We ran transition-state theory on rev-vdW-DF2//r2SCAN+rVV10 on the etch step (*NH)SiF3 + H2O(g) → *NH2 + SiF3(OH)(g) (H2O breaking the last Si-N back bond) on low-cristobalite SiO2(101) carrying 4.9 single silanol (≡Si–OH) sites per nm² (lateral cell size: 1.63 nm²) (remark: r2SCAN+rVV10 missed its lab check on barriers) and found that its log10 reaction rate (s⁻¹ per free site, from gas, 1 Torr, 250 °C) is -3.5, its log10 reaction rate (s⁻¹ per free site, from gas, 1 Torr, 600 °C) is -1.4, its base-10 logarithm of the first-order rate constant in s⁻¹ for reaction of the adsorbed reactant at 25 °C is -8.3, its base-10 logarithm of the first-order rate constant in s⁻¹ for reaction of the adsorbed reactant at 250 °C is 0.2 and its base-10 logarithm of the first-order rate constant in s⁻¹ for reaction of the adsorbed reactant at 600 °C is 4.7. We ran transition-state theory on RPBE//r2SCAN+rVV10 on the reaction BCl3(g) + H* → BCl2* + HCl(g) (exchange with a surface group; the two bonds swap partners) at a surface Si atom that is rebonded to a step on stepped Si(001)-2x1:H surface, SB steps, rebonded edge structure (4.73 nm² simulation cell) (remark: not checked against measurements) and found that its base-10 logarithm of the per-site rate (s⁻¹, per free site) of barrier crossing from the gas at 1 Torr and 400 °C is -11.5, its base-10 logarithm of the per-site rate (s⁻¹, per free site) of barrier crossing from the gas at 1 Torr and 600 °C is -8.3, its base-10 logarithm of the per-site rate (s⁻¹, per free site) of barrier crossing from the gas at 1 Torr and 800 °C is -6.2 and its base-10 logarithm of the per-site rate (s⁻¹, per free site) of barrier crossing from the gas at 1 Torr and 1000 °C is -4.7. When the etch step (*GeH)(*Si)2SiH + HF(g) → (*GeH)(*Si)SiHF + *SiH (HF breaking the Si-Si back bond) on hydrogen-passivated Si0.5Ge0.5(100)-2×1 surface with a single H bonded to every dimer atom (reactant geometry at Si: r(Si–H) = 1.49, r(Si–Si) = 2.35 and 2.36, r(Si–Ge) = 2.46 Å, scissile bond 2.36 Å, A_cell = 1.22 nm²) is calculated with transition-state theory on r2SCAN+rVV10 (remark: this method missed its lab check on barriers; one random arrangement of the alloy), the log10 reaction rate (s⁻¹ per free site, from gas, 1 Torr, 25 °C) is -18.0, the log10 reaction rate (s⁻¹ per free site, from gas, 1 Torr, 250 °C) is -8.8, the log10 reaction rate (s⁻¹ per free site, from gas, 1 Torr, 600 °C) is -3.8, the base-10 logarithm of the first-order rate constant in s⁻¹ for reaction of the adsorbed reactant at 25 °C is -12.7 and the base-10 logarithm of the first-order rate constant in s⁻¹ for reaction of the adsorbed reactant at 250 °C is -2.1. We ran transition-state theory on RPBE//r2SCAN+rVV10 on the etch step CCl4(g) → CCl3 (on 1 Ge) + Cl (on 1 Ge) (CCl4 breaking its C-Cl bond) on p(2×2) asymmetric-dimer reconstruction of bare Ge(100) (in-plane supercell area: 1.28 nm2) (remark: not checked against measurements) and found that its log10 of the rate per empty site in s⁻¹ for gas-phase reactant at 1 Torr crossing the barrier at 25 °C is -4.2, its log10 of the rate per empty site in s⁻¹ for gas-phase reactant at 1 Torr crossing the barrier at 250 °C is -1.4 and its log10 of the rate per empty site in s⁻¹ for gas-phase reactant at 1 Torr crossing the barrier at 600 °C is 0.3.